Calculated properties

[optB88-vdW] LaNiAs2 in P4/nmm, -1% biaxial strain in the (001) plane: average DOS within approximately ±0.2 eV of the Fermi level = 0.710 states/eV per atom
[hybrid DFT (HSE06)] Co3PdNi2 in P2/m: average DOS within approximately ±0.2 eV of the Fermi level = 0.321 states/eV per atom, spin polarization P close to the Fermi level = -31.58 %, largest on-site spin moment = 2.326 μ_B
[WC] Ba2Au4Zn3Ga in P-4m2, biaxial ε∥ = +4.5%, (001) plane: average DOS within approximately ±0.2 eV of the Fermi level = 0.383 states/eV per atom
[DFT (r2SCAN)] Sc2Ni6B in Fm-3m, +0.8% uniaxial strain along [110]: average DOS within approximately ±0.2 eV of the Fermi level = 0.662 states/eV per atom, energy difference ΔE with respect to the unstrained lattice = -0.379 meV per atom, σ (uniaxial, tension positive) = -0.342 GPa
[DFT (r2SCAN)] Ir5Pt3Ni2 in Cm, Cm ordering, 55% unlike pairs: average DOS within approximately ±0.2 eV of the Fermi level = 1.208 states/eV per atom, energy measured from that of the Cm ordering with an unlike-pair fraction of 52% = 27.54 meV per atom
[WC] Heusler FeCo2Ga, pressurized to 3 GPa: average DOS within approximately ±0.2 eV of the Fermi level = 0.279 states/eV per atom, mean Fermi speed = 6.032 10⁵ m/s, spin polarization P close to the Fermi level = 55.52 %, largest on-site spin moment = 2.733 μ_B
[TM] CaLaZn in I4mm, -0.8% axial strain in the [100] direction: average DOS within approximately ±0.2 eV of the Fermi level = 0.925 states/eV per atom, mean Fermi speed = 2.617 10⁵ m/s
[rev-vdW-DF2] AsSb2Te4 in R-3m: average DOS within approximately ±0.2 eV of the Fermi level = 0.531 states/eV per atom
[TM] CoFePdNi in P2/m: average DOS within approximately ±0.2 eV of the Fermi level = 0.681 states/eV per atom, mean Fermi speed = 3.794 10⁵ m/s, spin polarization P close to the Fermi level = -59.66 %, largest on-site spin moment = 2.859 μ_B
[hybrid DFT (HSE06)] PdTiNi2Ge2 in P-6m2: average DOS within approximately ±0.2 eV of the Fermi level = 0.436 states/eV per atom
[DFT (r2SCAN)] ordered TaGa0.75Al0.25 in Pmm2: average DOS within approximately ±0.2 eV of the Fermi level = 0.221 states/eV per atom, G_Hill = 79.22 GPa, Young's modulus (Voigt–Reuss–Hill average) = 207.3 GPa, ν_VRH = 0.308, polycrystalline longitudinal sound velocity = 4.825 km s⁻¹, transverse elastic wave velocity in the polycrystal = 2.541 km s⁻¹
[DFT (LDA)] YInCu2O2Se2 in P4mm: average DOS within approximately ±0.2 eV of the Fermi level = 0.236 states/eV per atom
[LDA+U+SOC] Ba2FePbO6 in Fm-3m, pressurized to 3 GPa (remark: not the ground state): average DOS within approximately ±0.2 eV of the Fermi level = 0.132 states/eV per atom, largest on-site spin moment = 3.606 μ_B, maximum on-site orbital magnetic moment (absolute value) = 0.016 μ_B
[BEEF-vdW] Ir2NiCuAl6 in Amm2, pressurized to 5 GPa: average DOS within approximately ±0.2 eV of the Fermi level = 0.326 states/eV per atom
[DFT-PBEsol] ordered GeS0.5Se1.5, 2D sheet: average DOS within approximately ±0.2 eV of the Fermi level = 0.268 states/eV per atom
[MVS] MgSnSSe in P2/m, pressurized to 9 GPa: average DOS within approximately ±0.2 eV of the Fermi level = 0.068 states/eV per atom
[DFT-PBEsol] MnIr2Zn in Fm-3m (remark: not the ground state): average DOS within approximately ±0.2 eV of the Fermi level = 0.672 states/eV per atom, mean Fermi speed = 2.780 10⁵ m/s, spin polarization P close to the Fermi level = 88.76 %, G_Hill = 89.01 GPa, Young's modulus (Voigt–Reuss–Hill average) = 239.8 GPa, elastic modulus C11 = 304.6 GPa
[DFT (LDA)] GeGa2Se4, 2D sheet: average DOS within approximately ±0.2 eV of the Fermi level = 0.182 states/eV per atom
[DFT-PBEsol] ordered Si2.5Ge1.5C in Cm, pressurized to 3 GPa: average DOS within approximately ±0.2 eV of the Fermi level = 0.082 states/eV per atom
[TM] LaPd4Al3 in C2/m: average DOS within approximately ±0.2 eV of the Fermi level = 0.526 states/eV per atom
[DFT (r2SCAN)] LaPd5Al4 in P4/mmm: average DOS within approximately ±0.2 eV of the Fermi level = 0.335 states/eV per atom, G_Hill = 51.26 GPa, Young's modulus (Voigt–Reuss–Hill average) = 137.0 GPa, elastic modulus C11 = 168.6 GPa, elastic modulus C12 = 128.7 GPa, elastic modulus C13 = 106.1 GPa
[r²SCAN+rVV10] In4BN4Sb in R3m: average DOS within approximately ±0.2 eV of the Fermi level = 0.116 states/eV per atom
[DFT-PBEsol] V3PbC in Cmcm: average DOS within approximately ±0.2 eV of the Fermi level = 0.732 states/eV per atom
[rev-vdW-DF2] TaTi2S4Se2 in P3m1: average DOS within approximately ±0.2 eV of the Fermi level = 0.614 states/eV per atom